When SnPbTi₂O₆ (space group I4mm) is calculated with r²SCAN, the onset energy of strong light absorption (abs. coeff. 10/μm) is 2.809 eV, the R(589 nm) is 21.25 %, the refractive index n (λ = 589 nm) is 2.711, the extinction coefficient κ (λ = 589 nm) is 0.000, the refractive index n (λ = 193 nm) is 2.787 and the extinction coefficient κ (λ = 193 nm) is 1.739.
We ran r²SCAN on Yb₆O₆Se₂S (space group P3̄1m) and found that its onset energy of strong light absorption (abs. coeff. 10/μm) is 4.666 eV, its R(589 nm) is 15.95 %, its refractive index n (λ = 589 nm) is 2.330, its extinction coefficient κ (λ = 589 nm) is 0.000, its refractive index n (λ = 193 nm) is 2.978 and its extinction coefficient κ (λ = 193 nm) is 0.959.
When KAsF4 (space group C2) is calculated with GGA-PBEsol, the onset energy of strong light absorption (abs. coeff. 10/μm) is 4.918 eV, the R(589 nm) is 5.412 %, the refractive index n (λ = 589 nm) is 1.606, the extinction coefficient κ (λ = 589 nm) is 0.000, the refractive index n (λ = 193 nm) is 2.261 and the extinction coefficient κ (λ = 193 nm) is 0.220.
When Sr2Ga2TaNbO10 (space group P-1) is calculated with GGA-PBEsol, the onset energy of strong light absorption (abs. coeff. 10/μm) is 4.010 eV, the R(589 nm) is 14.68 %, the refractive index n (λ = 589 nm) is 2.242, the extinction coefficient κ (λ = 589 nm) is 0.000, the refractive index n (λ = 193 nm) is 1.741 and the extinction coefficient κ (λ = 193 nm) is 1.066.
When a neutral O vacancy defect in Na₂TlNbO₄ (space group I4̄2m) (32-atom cell) is calculated with r²SCAN, the onset energy of strong light absorption (abs. coeff. 10/μm) is 1.823 eV, the R(589 nm) is 14.49 %, the refractive index n (λ = 589 nm) is 2.121, the extinction coefficient κ (λ = 589 nm) is 0.425, the refractive index n (λ = 193 nm) is 2.324 and the extinction coefficient κ (λ = 193 nm) is 1.131.
When Mg₅BeS₃Te₃ (space group Cm) is calculated with r²SCAN, the onset energy of strong light absorption (abs. coeff. 10/μm) is 3.990 eV, the R(589 nm) is 16.76 %, the refractive index n (λ = 589 nm) is 2.386, the extinction coefficient κ (λ = 589 nm) is 0.000, the refractive index n (λ = 193 nm) is 2.242 and the extinction coefficient κ (λ = 193 nm) is 2.025.
When MgZn₃Hf₄N₈ (space group C2) is calculated with r²SCAN, the onset energy of strong light absorption (abs. coeff. 10/μm) is 3.882 eV, the R(589 nm) is 19.70 %, the refractive index n (λ = 589 nm) is 2.596, the extinction coefficient κ (λ = 589 nm) is 0.000, the refractive index n (λ = 193 nm) is 2.570 and the extinction coefficient κ (λ = 193 nm) is 1.996.
When Mg₂TeSe (space group P4/mmm) is calculated with HSE, the onset energy of strong light absorption (abs. coeff. 10/μm) is 3.688 eV, the R(589 nm) is 21.80 %, the refractive index n (λ = 589 nm) is 2.752, the extinction coefficient κ (λ = 589 nm) is 0.011, the refractive index n (λ = 193 nm) is 2.214 and the extinction coefficient κ (λ = 193 nm) is 2.217.